Computed values

We ran MACE-MPA-0 (machine-learned potential) on ZrZnAg (P4/nmm) (remark: without LO-TO splitting) and found that its top zone-centre optical mode is 163 cm-1.
When ordered ZrTiGe0.5Si0.5 (P4mm) (+2% biaxial strain in the (001) plane, other dimensions held) is calculated with HSE (remark: without LO-TO splitting), the top zone-centre optical mode is 332 cm-1.